Formula, System, Method, Remark, Result
amorphous In-Ga-Zn oxide (In:Ga:Zn = 1:1:4), "In atom (bonded to 5 O at 2.09 to 2.19 Å), defect-free, quenched sample 4", r2SCAN, "such values missed their lab check, which had only other elements; a learned potential made the glass", quadrupole coupling C_Q of ¹¹⁵In 298 MHz; field-gradient asymmetry η 0.30
isolated slab of 6 cation layers cut parallel to the (001) plane of β-Ga₂O₃ (space group C2/m), "indexed on a 12.2 × 3.0 × 5.8 Å cell, 2×1 cell, with 5 H2O taken up on each face per 37 Å² cell", r2SCAN+rVV10, not checked against measurements, "mean bond length in cation layer 1 (counted from the surface, mean of both faces) 1.930 Å; mean bond length in cation layer 2 (counted from the surface, mean of both faces) 1.930 Å; mean bond length in cation layer 3 (counted from the surface, mean of both faces) 1.930 Å"